DFT results

titanium at the symmetric [1-10] tilt boundary Σ3 (112) of fcc iridium, substituting for Ir, 1.38 solute atoms per nm²; r²SCAN (remark: the solute's site lies off the boundary plane); minimum Ti-Ir distance 2.67 Å; QTAIM (Bader) atomic charge of the Ti solute 1.61 e; normal expansion relative to the clean grain boundary 0.00 Å